First-principles data

When one added water molecule, intact or split into two hydroxyls, in amorphous In-Ga oxide (In:Ga = 1:5) (at a site beside a void where it rests at charge 0 as two hydroxyls, with O bonded to Ga at 1.97 Å, Ga at 2.12 Å, and O bonded to Ga at 1.93 Å, In at 2.17 Å) is calculated with HSE06 (relaxed in HSE06) (remark: a learned potential made the glass; not checked against measurements, and a related check on crystals missed; one site in one model), the energy of two hydroxyls relative to the intact molecule is -0.16 eV.